First-principles data

Calculations on a barium dopant on a silicon site (Ba(Si)) in α-silicon nitride (at the 6c position, 4 × N at ⟨d⟩ = 1.74 Å) with DD-RSH-CAM (remark: this charge state isn't settled) yield a d_min(Ba–N), q = -2 of 2.48 Å and a displacement of Ba from the lattice site in charge state -2 of 2.31 Å. Calculations on interstitial nitrogen (N(i)) in orthorhombic HZO in Cmmm, No. 65 with r2SCAN with HSE06 band edges (remark: a lower state may be missing; a further charge may be stable) yield a maximum stable charge state of 3 e and a lowest value of q among the stable charge states of -3 e. Calculations on the gas-phase oxidative addition CoCp(CO) + CH3CH2I → Co(C2H5)CpI(CO) with PBE0-D3(BJ)//ωB97X-D3(BJ) (remark: the same calculation in ωB97M-V missed its lab check on activation energies; backside and radical paths weren't searched) yield an enthalpy of activation at 298 K (triplet pathway, from separated reactants) of 49.9 kJ mol⁻¹. Calculations on wurtzite AlN:Si with 6.25% cation-site substitution and 2.08% of cation sites vacant for charge compensation ((0001) growth plane, 0% biaxial strain, disorder represented by a single quasi-random Al44Si3N48 supercell) with r2SCAN+rVV10 (remark: this method missed its lab check) yield a kt² of 6.9 %. Calculations on splitting of Al(CH3)3Cl* into co-products Al(CH3)2Cl* and CH3* on the (110) face of tungsten with harmonic transition-state theory on RPBE//rev-vdW-DF2 (remark: a bond is so stretched that an adsorbate may be little more than its pieces; the barrier may be far too high, as the path may not begin at the reactant's lowest pose; the path may not begin at the reactant's pose) yield a decadic logarithm of the forward rate coefficient in s⁻¹ at 200 °C of 1.2, a decadic logarithm of the forward rate coefficient in s⁻¹ at 300 °C of 3.4 and a decadic logarithm of the forward rate coefficient in s⁻¹ at 400 °C of 5.0. With HISS, we obtain for a vacancy of As in zinc-blende GaAs in F-43m (net spin 0 μB at charge +3 and 1 μB at charge +2) (remark: one charge is never the lowest (negative U)) a configuration-coordinate difference ΔQ between the q = +3 and q = +2 equilibrium geometries of 4.39 amu^½ Å and a max. atomic displacement, +3/+2 of 0.27 Å. With scalar-relativistic r2SCAN, we obtain for a two-atom system of uncharged Se and Pd in free space (positive sign corresponds to δ+ on Pd, lowest electronic state obtained) a permanent dipole moment (PDM) at R = 0.3 Å of -1.96 D, a permanent dipole moment (PDM) at R = 0.4 Å of -0.88 D, a permanent dipole moment (PDM) at R = 0.45 Å of -1.78 D, a permanent dipole moment (PDM) at R = 0.5 Å of -1.07 D, a permanent dipole moment (PDM) at R = 0.6 Å of -1.43 D and a permanent dipole moment (PDM) at R = 0.7 Å of -1.75 D. With ωB97M-V/SMD//B3LYP-D4, we obtain for the aqueous oxidation of the Si-H bond of Si(GeH3)3-H (a cluster model of SiGe) by H2O2 (3 further explicit waters, etchant at 1 mol/L, multistep oxidation) (remark: this method missed its lab check) a maximum Gibbs energy rise from the reactants or any minimum to a later transition state at 25 °C of 146.3 kJ mol⁻¹, a decadic logarithm of the Eyring–Polanyi rate per bond in s⁻¹ at 25 °C with etchant at 1 mol dm⁻³ of -12.8 and an Eyring log(k2/M⁻¹ s⁻¹) per bond at 25 °C and infinite dilution of -12.8. Calculations on an ordered monolayer of the thiol C12H10S (R-SH → RS* + H*, R = biphenyl-4-yl, H* on a surface anion) on bare monoclinic WO3(001) (1.84 molecules per nm², 1 per cell) with r2SCAN+rVV10 on rev-vdW-DF2 geometries (remark: this kind of calculation missed its lab check; such changes were mostly too negative; protons moved, so the layer isn't quite the equation's product) yield a ΔWF upon coating (vacuum-level offset, band bending not included) of -1.25 eV. Calculations on the gas-phase reaction InMe2(StBu) → InMe2(SH) + Me2C=CH2 with transition-state theory on CCSD(T)//PBE0-D3(BJ) (remark: not checked against measurements) yield a log10 of the first-order rate coefficient at the high-pressure limit, in s⁻¹, at 200 °C of -12.7, a log10 of the first-order rate coefficient at the high-pressure limit, in s⁻¹, at 300 °C of -7.9 and a log10 of the first-order rate coefficient at the high-pressure limit, in s⁻¹, at 400 °C of -4.5. With r2SCAN-D4/SMD//B3LYP-D4, we obtain for the reaction of the SiO2 model cluster Si(OH)F2-OSi(OH)3 with HF2⁻ and NH4⁺ in water that breaks the Si–O bond (3 additional explicit water molecules, 1 M preassociated etchant, associative pathway) (remark: this method missed its lab check) a ΔG of the reactant complex vs. separated reactants (25 °C) of -4.7 kJ mol⁻¹, a Gibbs free energy of the first transition state (Si-F bond formation) relative to the separated reactants at 25 °C of 10.7 kJ mol⁻¹, a G(first intermediate, adduct) − G(separated reactants) at 25 °C of -13.6 kJ mol⁻¹, a Gibbs energy change from the separated reactants to transition state 2 (formation of the Si–F bond accompanied by hydrogen transfer) at 25 °C of 19.2 kJ mol⁻¹, a Gibbs free energy of the second intermediate (adduct) relative to the separated reactants at 25 °C of 3.3 kJ mol⁻¹ and a Gibbs energy of the third reaction intermediate (adduct) minus the summed Gibbs energies of the individual reactants at 25 °C of -6.1 kJ mol⁻¹. Calculations on Ni on In's site in bixbyite In2O3 in Ia-3 (S6-symmetric In site, charge +1, no free-carrier scattering, 1e20 defects/cm³) with r2SCAN + T-matrix and Boltzmann transport (remark: this method missed its lab check on dopants that give free carriers; the change in the bonds probably reaches beyond the atoms calculated) yield an average phonon-defect scattering rate at 0.5 THz due to the mass difference only of 0.0037 ns⁻¹, an average phonon-defect scattering rate at 1 THz due to the mass difference only of 0.057 ns⁻¹, an average phonon-defect scattering rate at 1.5 THz due to the mass difference only of 0.29 ns⁻¹, an average phonon-defect scattering rate at 2 THz due to the mass difference only of 0.98 ns⁻¹, an average phonon-defect scattering rate at 3 THz due to the mass difference only of 9.7 ns⁻¹ and an average phonon-defect scattering rate at 4 THz due to the mass difference only of 22 ns⁻¹. With r2SCAN+rVV10, we obtain for lone copper atom on a free-standing one-layer 1H-MoS2 membrane with a small pore of two neighbouring missing S columns (at the first-order saddle point of the penetration path) a structural deformation energy of the sheet of 1.17 eV. Calculations on AlH2[MeC(NMe)2] on the Ni(111) surface (Me-amd: N,N'-dimethylacetamidinate) with detailed balance with unit sticking on rev-vdW-DF2 (remark: this method missed its lab check on binding energies; some starts fell apart, so it may be short-lived) yield a log10(k_des/s⁻¹) at 200 °C of -2.2, a log10(k_des/s⁻¹) at 300 °C of 1.7 and a log10(k_des/s⁻¹) at 400 °C of 4.3. Calculations on the reaction O-[C3H9Si]* + HfCp2Me2 → O-Hf(C5H5)2Me* + [C3H9Si]Me (HfCp2Me2 = bis(cyclopentadienyl)dimethylhafnium) at a full inhibitor layer of (dimethylamino)trimethylsilane (bound by SiMe3(NMe2) + H* → SiC3H9* + C2H7N; 2.8 per nm²) on a-SiO2 (4.1 OH/nm²) (1.45 nm² supercell) with optB88-vdW//r2SCAN+rVV10 (remark: not checked against measurements; one patch of a glass that a learned potential made; the slab has a lower form) yield an adsorbed-product state energy with respect to the isolated reactants of -0.43 eV and an overall reaction energy, separated reactants to separated products of -0.74 eV. Calculations on an In atom (with a share of the trapped electrons; neighbours O at 2.09, 2.24, 2.30, 2.35 and 2.61 Å; nearest metal In at 2.83 Å; 2.66 Å from the defect) at interstitial H (charge -1; as a hydroxyl; nearest metals In at 2.4 Å, In at 2.7 Å, In at 2.7 Å, In at 2.7 Å and In at 2.8 Å) in amorphous In-Zn-O with In:Zn = 5:1 with r²SCAN (remark: a learned potential made the glass; it may ionize in a larger cell; metals trap two of the electrons, and in HSE06 such forms are almost never as stable as charge +1) yield a change in atomic-sphere s occupancy Δns (same atom, with the defect minus without) of 0.11. Calculations on interstitial oxygen (O(i)) in zinc-blende gallium antimonide in F-43m, No. 216 with DD-RSH-CAM (remark: a lower state may be missing; a further charge may be stable; a charge may not be stable; this method missed its lab check) yield a maximum stable charge state of 0.00 e and a lowest value of q among the stable charge states of -2 e. Calculations on the reaction O-[C3H9Si]* + HfCl4 → O-HfCl3* + [C3H9Si]Cl at a full inhibitor layer of (dimethylamino)trimethylsilane (bound by SiMe3(NMe2) + H* → SiC3H9* + C2H7N; 3.4 per nm²), less one molecule per cell, on a-InGaZnO4 (6.9 OH/nm²) (supercell area 1.16 nm², p_gas = 10 Pa) with transition-state theory on rev-vdW-DF2//r2SCAN+rVV10 (remark: not checked against measurements; one patch of a glass that a learned potential made; the slab has a lower form; with estimated vibrations) yield a common logarithm of the forward reaction rate coefficient (per second, from the adsorbed state) at 250 °C of 0.4. Calculations on interstitial Ta in cubic Y2O3 in Ia-3 with HSE (remark: a lower state may be missing; spin-orbit coupling matters here, and is left out; less sure for a partly filled d or f shell; the host's gap may be too narrow; this method missed its lab check) yield a transition level ε(+3/+2) measured from the VBM of 3.24 eV, a transition level ε(+3/+2) measured down from the CBM of 2.42 eV, a transition level ε(+2/+1) measured from the VBM of 4.29 eV, a transition level ε(+2/+1) measured down from the CBM of 1.36 eV, a transition level ε(+1/0) measured from the VBM of 4.63 eV and a transition level ε(+1/0) measured down from the CBM of 1.03 eV. Calculations on MoSi2 in I4/mmm (C11b structure, in biaxial tension in (001), equal strains in the plane, free along its normal) with r²SCAN yield an average in-plane true stress at 0.8% biaxial strain of 3.86 GPa, an average in-plane true stress at 2% biaxial strain of 9.18 GPa, an average in-plane true stress at 4% biaxial strain of 16.8 GPa, an average in-plane true stress at 6% biaxial strain of 22.9 GPa, an average in-plane true stress at 8% biaxial strain of 27.7 GPa and an average in-plane true stress at 10% biaxial strain of 31.2 GPa. Calculations on the reaction O-H* + Hf(NMe2)4 → O-Hf(NMe2)3* + HNMe2 (Hf(NMe2)4 = tetrakis(dimethylamido)hafnium) on amorphous HfO2 with 6.7 OH per nm² (1.19 nm² cell, gas at 10 Pa) with transition-state theory on optB88-vdW//r2SCAN+rVV10 (remark: not checked against measurements; one patch of a glass that a learned potential made; with estimated vibrations) yield an Arrhenius activation energy of the gaseous product's desorption step, 250 °C of 0.87 eV and a 250 °C desorption rate constant of the gaseous product, as log10(k/s⁻¹) of 10.8. Calculations on wurtzite AlN with Yb on 8.33% of the cation sites (stress-free, one quasi-random Al44Yb4N48 cell, single domain) with GGA-PBEsol (remark: not checked against measurements) yield an elastic modulus C11 of 340 GPa, an elastic modulus C12 of 138 GPa, an elastic modulus C13 of 116 GPa, an elastic modulus C33 of 302 GPa and an elastic modulus C44 of 102 GPa. Calculations on TS2 (InCl2(H2O)-PH2 + HF, In–P cleavage, InP cluster model, aq.) (3 further explicit waters, etchant at 1 mol/L, a path on which the metal first binds the new group; at this point: H transfer) with ωB97M-V/SMD//B3LYP-D4 yield a Wiberg index of the scissile In–P bond to the leaving group of 0.74, an intrinsic atomic orbital partial charge on the central indium atom of 1.19 e and an IAO charge on the leaving P of 0.05 e. With optB88-vdW//rev-vdW-DF2, we obtain for MoOI2 on Si-precovered Mo(110) (14.3 Si/nm²) (surface cell area 1.12 nm²) (remark: the same calculation in rev-vdW-DF2 missed its lab check on clean surfaces; the surface itself rearranges; an adsorbed state may be short-lived) a ΔE_ads relative to the clean surface (positive = weaker adsorption) of 2.66 eV. With r2SCAN+rVV10, we obtain for Hf0.5Zr0.5O2:Al,Ge (antipolar Pbca, Al = 6.25% of cations, Ge = 3.12% of cations, compensating V_O = 1.56% of O sites) (cell and ions relaxed to zero stress, single Zr15Hf14Al2GeO63 SQS cell) (remark: not checked against measurements) a shortest pseudocubic lattice parameter of 4.996 Å, an intermediate-length cell edge in the pseudocubic setting of 5.030 Å and a largest pseudocubic lattice parameter of 5.202 Å. Calculations on an isolated pair of neutral Xe and Bi atoms (lowest electronic state found, relative to the separate atoms) with scalar-relativistic ωB97M-V (remark: not checked against measurements; lacks spin-orbit coupling, which matters here) yield a potential energy of interaction with the atoms 3.25 Å apart of 0.378 eV, a potential energy of interaction with the atoms 3.5 Å apart of 0.151 eV, a potential energy of interaction with the atoms 3.75 Å apart of 0.047 eV and a potential energy of interaction with the atoms 4 Å apart of 0.004 eV. With LAK on r2SCAN geometries, we obtain for an O atom (bonded to 4 In; 3.17 Å from the defect) at an O vacancy holding one H (charge +1; as H on metal; the missing O was bonded to 4 In; nearest metals In at 1.9 Å, In at 2.3 Å, In at 2.3 Å, In at 2.4 Å and In at 3.8 Å) in amorphous indium gallium zinc oxide with an atomic ratio of In:Ga:Zn = 5:1:6 (remark: such values missed their lab check; a learned potential made the glass; the sign means little, as η is near 1) an electric quadrupole coupling constant C_Q of the O-17 nucleus of -1.39 MHz. Calculations on an O atom in an interstitial site at the Σ9 (221) symmetric tilt grain boundary with tilt axis [1-10] in CsCl-type NiAl (0.74 nm² per solute atom) with GGA-PBEsol (remark: not checked against measurements) yield an E_seg at the most stable site, relative to a bulk NiAl interstitial site (negative = bound) of -1.84 eV. Calculations on the gas-phase reaction Rh(CH2CHCH2)3 → RhH(CH2CHCH2)2 + CH2CCH2 with r2SCAN+rVV10//PBE0-D3(BJ) (remark: not checked against measurements) yield a molar enthalpy of reaction at 298 K of 189.7 kJ mol⁻¹. Calculations on the aqueous oxidation of the Si-H bond of Si(BH3⁻)(SiH3)(OH)-H (a cluster model of silicon with boron) by H2O2 (3 further explicit waters, etchant at 1 mol/L, one-step oxidation) with ωB97M-V/C-PCM//B3LYP-D4 (remark: this method missed its lab check; the change with temperature is unreliable; B3LYP-D4 and ωB97M-V disagree, so the saddle may be misplaced; probably too high, as this functional overestimates saddles with a long O-O bond) yield a decadic logarithm of the Eyring–Polanyi rate per bond in s⁻¹ at 80 °C with etchant at 1 mol dm⁻³ of -9.2. Calculations on an O atom (bonded to 3 In and 1 Zn; to 3 In without the defect; 3.63 Å from the defect) at an O vacancy holding one H (charge +1; as H on metal; the missing O was bonded to 2 In, 1 Ga and 1 Zn; nearest metals Ga at 2.0 Å, In at 2.3 Å, In at 2.5 Å, Zn at 2.5 Å and In at 3.4 Å) in amorphous indium gallium zinc oxide with an atomic ratio of In:Ga:Zn = 5:1:3 with HSE06 on r2SCAN geometries (remark: such values missed their lab check; a learned potential made the glass; the sign means little, as η is near 1) yield an electric quadrupole coupling constant C_Q of the O-17 nucleus of -2.48 MHz. Calculations on a surface Al atom (bonded to 6 O; 2.0 Å below the adsorbate-free surface's top heavy atom) beside reacted HCl (split into Cl (on Al) and H (on O)) on amorphous Al2O3 with 7.2 OH per nm² (coverage 0.90 per nm²) with r2SCAN on r2SCAN+rVV10 geometries (remark: one small patch, and a learned potential made the glass; the surface is metastable, as it has a lower form; other products may be lower) yield a Bader atomic charge q(Al) in the electronic ground state of 2.52 e and a Bader atomic charge q(Al) in the core-hole final state, hole charge counted of 2.98 e.